vacant Al site near the interface of SiO<sub>2</sub> on both polar faces of Al<sub>0.25</sub>Ga<sub>0.75</sub>N, at 5.9 Å into Al<sub>0.25</sub>Ga<sub>0.75</sub>N off interface 1, the Al<sub>0.25</sub>Ga<sub>0.75</sub>N (0001) metal-polar face bordering SiO<sub>2</sub>, with bonds to 4 N
functional: TASK
remark: one site in one model; a broken-symmetry spin state; the same calculation in HSE06 missed its lab check
Fermi level position above the Al<sub>0.25</sub>Ga<sub>0.75</sub>N VBM where the stable charge state changes between 0 and -1: 0.59 eV

substitutional Al on the Si site near the interface of Si<sub>3</sub>N<sub>4</sub> on the polar faces of Al<sub>0.25</sub>Ga<sub>0.75</sub>N, a-Si<sub>3</sub>N<sub>4</sub>, 2.6 Å from interface 1 on metal-polar Al<sub>0.25</sub>Ga<sub>0.75</sub>N(0001), site with 4 N neighbours
functional: r²SCAN
remark: one site in one model; one charge is only metastable; the glass itself may hold the carrier; the defect moves or rebonds away from this site; the same calculation in HSE06 missed its lab check
Fermi level position above the Al<sub>0.25</sub>Ga<sub>0.75</sub>N VBM where the stable charge state changes between 0 and -1: 0.47 eV

O interstitial defect near the Al<sub>2</sub>O<sub>3</sub>–Al<sub>0.25</sub>Ga<sub>0.75</sub>N(0001) interface, 0.5 Å into the Al0.25Ga0.75N from interface 1, the Ga face, (0001), of Al0.25Ga0.75N against Al2O3, bonded to 1 Al + 3 Ga at charge +2, bonded to 1 Al + 2 Ga at charge -2
functional: r²SCAN
remark: one site in one model; includes a wider rearrangement of the stack; the defect moves or rebonds away from this site; its depth differs with its charge; the same calculation in HSE06 missed its lab check
Fermi level position above the Al<sub>0.25</sub>Ga<sub>0.75</sub>N VBM where the stable charge state changes between 0 and -2: 2.44 eV